Simulation summary

According to r2SCAN+rVV10, a free-standing (011) film of 8 cation layers cut from polar orthorhombic (Pca21) HfO2 (polar axis c, with 2 × (F⁻ added on the positive face and O replaced by F on the negative face) per 37 Å² cell) (remark: not checked against measurements; it may have no barrier to the lower form; only metastable) has a polar displacement ratio u_mid/u_bulk (mid-film component along u_bulk) of 190 %, a modulus of the in-plane polar displacement uIP (cations relative to anions, slab centre) of 0.375 Å and a polar cation shift u⊥ w.r.t. anions (film center, toward the + face) of 0.396 Å.

According to DFT-HSE06, a Si vacancy near the interface of SiO2 on 4H-SiC(11-20) (0.7 Å into the 4H-SiC from interface 2, at a site bonded to 3 C + 1 O) (remark: one site in one model; shallow levels aren't counted; the defect moves or rebonds away from this site; includes a wider rearrangement of the stack; probably a metastable form) has an equilibrium charge state for EF = E_VBM of 4H-SiC of 2 e and a thermodynamically stable charge state with the Fermi level at the 4H-SiC CBM of -2 e.

According to ωB97X-D3(BJ), the TS for the gas-phase reaction of CH3CH2SH with SiH(OSiH3)3 to give H2 and Si(OSiH3)3(SCH2CH3) (singlet path; second reactant: a molecular model of a hydride; surface modeled: silica) has a forming Si–S bond length of 2.39 Å and a Mayer bond order of the forming Si-S bond of 0.69.

According to rev-vdW-DF2, MoOBr3(ads) → MoBr3(ads) + O(ads) on tetragonal MoSi2(110) (Mo/Si termination) (remark: this method missed its lab check; no saddle, as the path falls straight to the products) has an Ea along the proposed path (from the adsorbed reactant) of 0.80 eV.